DFT results

| formula | space group | case | theory | result | experimental value |
|---|---|---|---|---|---|
| Y6CdTcSi8O28 | P1 | - | r²SCAN | enthalpy of formation -3.18 eV atom⁻¹ | - |
| ZnBe3Se4 | Pmn21 | (210) surface plane | r²SCAN+rVV10 | surface formation energy 0.60 J/m^2 | - |
| Na2GaAlS4 | I-42m | - | r²SCAN | ρ 2.82 g/cm3; E_hull (compound itself excluded from the hull) 44 meV/atom; cohesive energy 3.78 eV atom⁻¹ | - |
| realgar (tetraarsenic tetrasulfide) | - | - | optB86b-vdW | enthalpy of formation -0.15 eV atom⁻¹ | formation enthalpy = -30.9 kJ/mol for AsS (realgar, 298.15 K) |